First-principles data

formula; symmetry; case; method; electronic density of states near the Fermi level (within about 0.4 eV) [states/eV per atom]
PdNiZn2; Pmmm, no. 47; -; DFT (r2SCAN); 0.292
ordered Ta1.5Nb1.5CN2; Pmm2, no. 25; superlattice with 2/2 periodicity; DFT-PBEsol; 0.376
NbWAlC; P63mc, no. 186; -; DFT (r2SCAN); 0.398
Sc2V2AlGaAs2; P21; 2 + 2 superlattice; DFT (LDA); 0.658
AuBiPCl; R3m, no. 160; -; DFT (LDA); 0.506
CuNiInSb; P21, no. 4; superlattice with 2/2 periodicity; DFT (r2SCAN); 0.373
PdPtCd4Zn2; Pmm2; 2 + 2 superlattice; DFT-PBE; 0.326
Ti2Ta2CN; Cmmm; 1 + 1 superlattice; DFT-PBE; 0.490